{"compound": "4H-carborundum", "system": "pair made of substitutional scandium on the silicon site and substitutional scandium on the silicon site, 4H polytype, charge -1, spin 1/2, on the quasi-cubic site of Si and the quasi-cubic site of Si, about C1 symmetry, nucleus: Sc with 4 C at 2.09 to 2.13 Å, part of the defect, 2.12 Å from the atom with the most spin", "method": "PBEsol on HSE06 geometries", "remark": "not checked against measurements; the sign means little, as η is near 1", "CQ(⁴⁵Sc) [MHz]": -11.6}